Computed values

NaReN2 in P63/mmc, hexagonal, temperature: 300 | r2SCAN | κ-weighted median phonon MFP (r2SCAN, BTE, 300 K) 106.9 nm
SiTe in Cmc21, orthorhombic | r2SCAN+rVV10 | κ-weighted median phonon MFP (r2SCAN, BTE, 300 K) 27.9 nm | κL (avg., isotopically pure, 300 K, r2SCAN-BTE) 10.06 W/(m K) | four-phonon contribution to the total scattering rate of heat-carrying phonons at 300 K (BTE, r2SCAN) 10 % | vdW-corrected r2SCAN phonon thermal conductivity κph in the direction of best heat conduction at 300 K 13.9 W/(m K)
arsenopyrite-type RuSbTe, temperature: 300 | r2SCAN | κ-weighted median phonon MFP (r2SCAN, BTE, 300 K) 88.0 nm
BaIn2P2 in P63/mmc, hexagonal, temperature: 300 | r2SCAN | κ-weighted median phonon MFP (r2SCAN, BTE, 300 K) 51.0 nm
YBrF2 in R-3m, rhombohedral | r2SCAN+rVV10 | κ-weighted median phonon MFP (r2SCAN, BTE, 300 K) 10.3 nm | κL (avg., isotopically pure, 300 K, r2SCAN-BTE) 2.12 W/(m K) | four-phonon contribution to the total scattering rate of heat-carrying phonons at 300 K (BTE, r2SCAN) 10 % | vdW-corrected r2SCAN phonon thermal conductivity κph in the direction of best heat conduction at 300 K 2.7 W/(m K)
Sr2HgO2I2 in C2/m | r2SCAN+rVV10 | κ-weighted median phonon MFP (r2SCAN, BTE, 300 K) 9.5 nm | κL (avg., isotopically pure, 300 K, r2SCAN-BTE) 1.86 W/(m K) | four-phonon contribution to the total scattering rate of heat-carrying phonons at 300 K (BTE, r2SCAN) 11 % | highest principal lattice thermal conductivity (LTC) at 300 K from an r2SCAN phonon BTE calculation 2.35 W/(m K)
DyCl3 in Cmcm | r2SCAN+rVV10 | κ-weighted median phonon MFP (r2SCAN, BTE, 300 K) 25.0 nm | κL (avg., isotopically pure, 300 K, r2SCAN-BTE) 3.21 W/(m K) | four-phonon contribution to the total scattering rate of heat-carrying phonons at 300 K (BTE, r2SCAN) 6 % | vdW-corrected r2SCAN phonon thermal conductivity κph in the direction of best heat conduction at 300 K 5.3 W/(m K)
BaCuScS3 in Cmcm, orthorhombic, temperature: 300 | r2SCAN+rVV10 | κ-weighted median phonon MFP (r2SCAN, BTE, 300 K) 20.9 nm
LiAlB2O5 in C2/c, monoclinic | r2SCAN | κ-weighted median phonon MFP (r2SCAN, BTE, 300 K) 18.9 nm | four-phonon contribution to the total scattering rate of heat-carrying phonons at 300 K (BTE, r2SCAN) 27 %
PtSiSb in P21/c, monoclinic, temperature: 300 | r2SCAN | κ-weighted median phonon MFP (r2SCAN, BTE, 300 K) 134.9 nm
Sr3Si2As4 in C2/c, monoclinic | r2SCAN+rVV10 | κ-weighted median phonon MFP (r2SCAN, BTE, 300 K) 33.1 nm | κL (avg., isotopically pure, 300 K, r2SCAN-BTE) 3.66 W/(m K) | four-phonon contribution to the total scattering rate of heat-carrying phonons at 300 K (BTE, r2SCAN) 8 % | highest principal lattice thermal conductivity (LTC) at 300 K from an r2SCAN phonon BTE calculation 4.39 W/(m K) | κ_lat of a polycrystal with 50 nm grains normalised to the single-crystal value (vdW-corrected r2SCAN, T = 300 K) 59 %
BaHo2S4 in Pnma, orthorhombic | r2SCAN+rVV10 | κ-weighted median phonon MFP (r2SCAN, BTE, 300 K) 42.8 nm | κL (avg., isotopically pure, 300 K, r2SCAN-BTE) 3.69 W/(m K) | four-phonon contribution to the total scattering rate of heat-carrying phonons at 300 K (BTE, r2SCAN) 4 % | highest principal lattice thermal conductivity (LTC) at 300 K from an r2SCAN phonon BTE calculation 5.55 W/(m K)
Zn3PICl2 in Pm, monoclinic | r2SCAN+rVV10 | κ-weighted median phonon MFP (r2SCAN, BTE, 300 K) 26.0 nm | κL (avg., isotopically pure, 300 K, r2SCAN-BTE) 1.90 W/(m K) | four-phonon contribution to the total scattering rate of heat-carrying phonons at 300 K (BTE, r2SCAN) 17 % | highest principal lattice thermal conductivity (LTC) at 300 K from an r2SCAN phonon BTE calculation 2.21 W/(m K)
Tm(OH)2Cl in P21/m, monoclinic | r2SCAN+rVV10 | κ-weighted median phonon MFP (r2SCAN, BTE, 300 K) 27.1 nm | κL (avg., isotopically pure, 300 K, r2SCAN-BTE) 5.62 W/(m K) | four-phonon contribution to the total scattering rate of heat-carrying phonons at 300 K (BTE, r2SCAN) 9 % | vdW-corrected r2SCAN phonon thermal conductivity κph in the direction of best heat conduction at 300 K 8.6 W/(m K) | κph,a (300 K, r2SCAN BTE) 5.20 W/(m K) | phonon thermal conductivity along b at 300 K from r²SCAN Boltzmann transport calculations 8.60 W/(m K)
TmPtOS2Cl in P-3m1, trigonal | r2SCAN+rVV10 | κ-weighted median phonon MFP (r2SCAN, BTE, 300 K) 156.1 nm | κL (avg., isotopically pure, 300 K, r2SCAN-BTE) 42.96 W/(m K) | four-phonon contribution to the total scattering rate of heat-carrying phonons at 300 K (BTE, r2SCAN) 5 % | vdW-corrected r2SCAN phonon thermal conductivity κph in the direction of best heat conduction at 300 K 62.7 W/(m K) | κph,a (300 K, r2SCAN BTE) 62.68 W/(m K) | phonon thermal conductivity along b at 300 K from r²SCAN Boltzmann transport calculations 62.68 W/(m K)
Nd2Si2O7 in P21/c, monoclinic | r2SCAN | κ-weighted median phonon MFP (r2SCAN, BTE, 300 K) 27.2 nm | four-phonon contribution to the total scattering rate of heat-carrying phonons at 300 K (BTE, r2SCAN) 6 %